Calculated properties

| crystal | symmetry | functional | remark | heat of formation [eV per atom] |
|---|---|---|---|---|
| Ag2NiRu | #225 | LDA | doubtful: it includes the strain energy of another functional's geometry | 0.7 |